Calculated properties

DFT (PBEsol) run on clean RuO2(110) surface with an adsorbed Mo_3 cluster, unreacted with the surface (remark: the same calculation in r2SCAN+rVV10 missed its lab check; rests on an intact structure that is metastable against reacting with the surface; the slab's magnetism may be an artefact) finished: energy of the heaped or upright form less the flat-lying form = 1.90 eV
HSE06 hybrid DFT run on wurtzite ZnO doped with 50% Mg on the cation sites, with the dopants aligned in continuous columns along the c axis, fully relaxed Zn24Mg24O48 supercell (remark: not checked against measurements) finished: a = 3.260 Å, c-axis lattice constant = 5.159 Å
r2SCAN with HSE06 band edges run on c-boron arsenide, Hf_B, dopant-favourable growth limit, (Δμ_Hf, Δμ_B) = (-2.72, -0.24) eV with respect to the elements (remark: the defect may not keep this charge in a larger cell; not checked against measurements) finished: defect formation energy ΔHD,q (q = +2, EF = EV) = 6.07 eV
r2SCAN+rVV10 run on Si0.5Ge0.5(100)-(2×1), with one H on each dimer atom, etch step (*Ge)(*GeH)(*Si)SiF + HF(g) → (*GeH)(*Si)SiF2 + *GeH (HF breaking the Si-Ge back bond), at the Si that starts bonded to F at 1.61, Si at 2.36, Ge at 2.39 and Ge at 2.46 Å, whose 2.39 Å bond breaks, 1.22 nm² cell (remark: one random arrangement of the alloy) finished: change in surface-normal dipole per cell at the TS vs. the pre-reaction surface (outward positive) = -0.04 e Å, Hirshfeld charge on the reacting Ge atom at the transition state = -0.04 e, Hirshfeld charge on the reacting Si atom at the transition state = 0.25 e, Hirshfeld charge on the reacting F atom at the transition state = -0.10 e, Hirshfeld charge on the reacting H atom at the transition state = 0.07 e, Δμz per cell (surface with adsorbed products − initial surface, z pointing out of the surface) = -0.10 e Å
DFT (PBEsol) run on fluorite-type cobalt disilicide, diffusion of the W_Co-V_Co complex, path: the lowest for long-range travel (remark: not checked against measurements) finished: activation energy for migration under hydrostatic strain, volume change -1.5% = 2.668 eV, activation energy for migration under hydrostatic strain, volume change +1.5% = 2.488 eV, minimum hopping barrier among orientations at ε_biaxial = -2% in the (001) plane = 2.462 eV, minimum hopping barrier among orientations at ε_biaxial = +2% in the (001) plane = 2.410 eV, activation energy for migration in the most favorable orientation, uniaxially stressed along [100] to -1% strain = 2.561 eV, activation energy for migration in the most favorable orientation, uniaxially stressed along [100] to +1% strain = 2.497 eV
RPBE run on Σ7 (321)[-111] symmetric tilt grain boundary in fcc Au, loaded normal to the GB at 0 K, lateral dimensions fixed, 44-site bicrystal, minimum width 5.1 Å, GB spacing 12 Å, 450 eV cutoff, strain relative to the clean bicrystal length, tension positive (remark: not fully relaxed) finished: normal stress at 14.25% strain = 5.0 GPa, normal stress at 15% strain = 5.0 GPa
rev-vdW-DF2 on r2SCAN+rVV10 geometries run on amorphous carbon-doped silicon oxide (SiCOH) with a methyl/Si molar ratio of one third (represented by Si30C10O55H30), reaction Si-CH3 + HF → Si-F + CH4 of one molecule with one Si-CH3 bond, a single 1.83 Å bond, picked for its low product energy, between the attacked Si (bound to 3 O, 1 C) and the leaving C (bound to 3 H, 1 Si, angles to the bond 110°, 111°, 112°) (remark: barely checked against measurements; the glass is a bond-switching model; probably about 0.2 eV too low, to judge by coupled cluster on molecules) finished: E(TS) − E(free molecule) − E(empty glass) = 1.30 eV, activation energy Ea from the lowest-energy pre-reaction state at the bond = 1.32 eV
rev-vdW-DF2 run on the reaction SiH3SiH2* → SiH3* + SiH2* on Mo(110) (remark: the saddle is mainly another motion than the bond's breaking; further bonds break past the saddle) finished: r‡(Si–Si), breaking bond = 2.33 Å, modulus of the imaginary harmonic frequency of the transition structure on a rigid slab = 130 1/cm, total net Bader charge of the adsorbed species in the TS geometry = -0.44 e, ZPE correction to the forward barrier = -0.03 eV